Calculated properties

Formula, System, Functional, Remark, Result
"otherwise chlorine-covered, 2×1-reconstructed (001) surface of silicon", "reaction Si3H8(g) → Si2H5* + SiH3* (dissociative adsorption) at the two atoms of one dimer (bare Si and bare Si), 2.36 nm² supercell", r2SCAN+rVV10, "its k-points omit Γ, so the gap may be too wide", theoretical thin-slab band gap including surface states before the reaction 1.16 eV; theoretical band gap E_g of the thin slab with surface states at the transition-state geometry 1.24 eV; theoretical thin-slab band gap including surface states with the products adsorbed 1.84 eV
α-cristobalite SiO2(101) with 4.9 F per nm², "etch step (*O)2SiF2 + CF4(g) → (*O)SiF3 + *OCF3 (CF4 breaking the Si-O back bond; once the site has reacted with 1 HF), 1.63 nm² cell", HSE06-D3(BJ)//r2SCAN+rVV10, -, "theoretical band gap of the thin slab before the reaction step, including surface states 8.18 eV; HOMO level of the slab before the etch step (E_vac = 0) -10.2 eV; E_LUMO − E_vac of the slab before reaction -2.02 eV; theoretical energy gap E_g of the thin slab with its surface states at the transition state 3.62 eV; theoretical band gap of the thin slab with adsorbed products, including surface states 8.26 eV"
Ge(110) surface with each topmost Ge atom bonded to one H atom, "etch step (*Ge)(*GeH)2GeH + HF(g) + H2O(g) → (*Ge)(*GeH)2GeF + H2(g) + H2O(g) (HF replacing H, with H2O as the proton's relay), 1.36 nm² surface cell", r2SCAN+rVV10, "its k-points omit Γ, so the gap may be too wide", "theoretical band gap of the thin slab before the reaction step, including surface states 2.13 eV; theoretical energy gap E_g of the thin slab with its surface states at the transition state 1.95 eV; theoretical electronic gap of the thin product slab (surface states included, no gas-phase products present) 2.13 eV"
β-Si3N4(0001) with surface group densities of 6.0 nm⁻² for NH2 and 6.0 nm⁻² for NH, "etch step (*N)2HfF2 + H2O(g) → (*N)HfF2(OH) + *NH (H2O breaking the Hf-N back bond; once the site has reacted with 1 HF; Hf in place of the reacting Si atom; the site also has a dative bond to *NH; the site also has a dative bond to *NH2), 1.50 nm² surface cell", HSE06-D3(BJ)//r2SCAN+rVV10, -, "theoretical band gap of the thin slab before the reaction step, including surface states 4.52 eV; HOMO level of the slab before the etch step (E_vac = 0) -5.33 eV; E_LUMO − E_vac of the slab before reaction -0.81 eV; theoretical band gap of the thin slab with adsorbed products, including surface states 4.79 eV"